Within rev-vdW-DF2, O/CoSi(100) (Co–Si-terminated surface) (weakest-bound of 8 O_ads per cell (10.3 nm⁻²), lowest-energy site, the rest coadsorbed) (remark: metastable, as a structure with a displaced host atom lies lower) is found to have a largest displacement of a host atom (in the cell, from all its O atoms together) of 0.80 Å and a strain energy of the host lattice (in the cell, from all its O atoms together) of 3.05 eV.